Formula	Symmetry	Theory	Remark	Result
La₃YAg₄Te₈	P1	r²SCAN	-	hole effective mass (harmonic mean over directions) 0.498 mₑ; highest zone-center phonon frequency of the computed cell 174.2 1/cm; YAgTe₂–LaAgTe₂ mixing energy (P212121 endmembers as reference) 3.526 meV per atom
Ca₂GeO₄	Pbam	AM05	-	hole effective mass (harmonic mean over directions) 1.901 mₑ
Zr₂SnS₂Se₄	P3m1	r2SCAN+D3(BJ)	-	hole effective mass (harmonic mean over directions) 0.297 mₑ
HfSn₄S₆Se₄	P3m1	r2SCAN+D3(BJ)-ATM	-	hole effective mass (harmonic mean over directions) 0.287 mₑ
Ba₅Au₂O₈	I4/mmm	SG4	-	hole effective mass (harmonic mean over directions) 1.730 mₑ
NaLiCdI4	P2/m	GGA-PBEsol	doubtful	hole effective mass (harmonic mean over directions) 0.868 mₑ
Sr2OPo	P4/nmm	r2SCAN+D3(BJ)	-	hole effective mass (harmonic mean over directions) 0.622 mₑ
GaAlSe₃	R32	r²SCAN	-	hole effective mass (harmonic mean over directions) 0.479 mₑ; Hill shear modulus 33.21 GPa; aggregate Young's modulus Y (VRH) 87.43 GPa; C11 134.8 GPa; C12 64.47 GPa
ScGa₂AlN₄	P4̄m2	optB88-vdW	-	hole effective mass (harmonic mean over directions) 0.907 mₑ; Hill shear modulus 71.88 GPa; aggregate Young's modulus Y (VRH) 188.8 GPa; C11 319.3 GPa; C12 52.81 GPa
In₃Ga₂P₃As₂	R3m	HLE17	doubtful: the gap is so narrow that the bands may be inverted	hole effective mass (harmonic mean over directions) 0.121 mₑ
Mg₄ZnTe₅	R3m	GGA-PBEsol	-	hole effective mass (harmonic mean over directions) 0.354 mₑ
Mg₄HfGe₃O₁₂	P1̄	r²SCAN	doubtful	hole effective mass (harmonic mean over directions) 1.806 mₑ
MgTl₂SiTe₄	I4̄2m	TASK	-	hole effective mass (harmonic mean over directions) 0.627 mₑ
In₂Se₂BrI	Cm	r2SCAN+D3(BJ)	doubtful	hole effective mass (harmonic mean over directions) 0.604 mₑ
CuGeF₆	P1̄	GGA-PBEsol	doubtful	hole effective mass (harmonic mean over directions) 7.546 mₑ
Ir₂As₂TeSe	P2₁	vdW-DF2	doubtful	hole effective mass (harmonic mean over directions) 0.484 mₑ
Sc₂PbZrO₆	R3	GGA-PBEsol	-	hole effective mass (harmonic mean over directions) 8.179 mₑ; Hill shear modulus 62.09 GPa; aggregate Young's modulus Y (VRH) 163.8 GPa; C11 269.7 GPa; C12 139.8 GPa
Zn₂Hg₂SSe₂Te	Pmm2	r²SCAN	doubtful	hole effective mass (harmonic mean over directions) 0.101 mₑ
LuAgS₂	C2	GGA-PBEsol	-	hole effective mass (harmonic mean over directions) 0.590 mₑ; Hill shear modulus 27.71 GPa; aggregate Young's modulus Y (VRH) 74.26 GPa; Poisson's ratio ν_H in the Hill approximation 0.340; isotropic aggregate V_P 4.022 km s⁻¹
Ga₃BP₄	Amm2	r²SCAN	-	hole effective mass (harmonic mean over directions) 0.237 mₑ
Hf₂TiS₄Se₂	Cm	rVV10	-	hole effective mass (harmonic mean over directions) 0.388 mₑ; Hill shear modulus 24.46 GPa; aggregate Young's modulus Y (VRH) 60.62 GPa; Poisson's ratio ν_H in the Hill approximation 0.239
Rb2GaF5	P4/mmm	HISS	doubtful	hole effective mass (harmonic mean over directions) 5.727 mₑ
MgCdZn₂S₄	I4̄2m	rMS-RPBEl	-	hole effective mass (harmonic mean over directions) 0.489 mₑ
Cd₃Al₂GaSb₃Te₃	Cm	MVS	-	hole effective mass (harmonic mean over directions) 0.249 mₑ